DFT (LDA) run on Sn3SiGe4 (P-43m), Sb substituting for Sn, 1 in 12 finished: energy of substitution = 0.70 eV
HSEsol run on barium zirconium oxide (Ba3Zr2O7) (I4/mmm, No. 139) finished: computed widest band gap in the vicinity of the Fermi level = 4.608 eV, computed HOMO-LUMO energy gap ΔEHL = 4.608 eV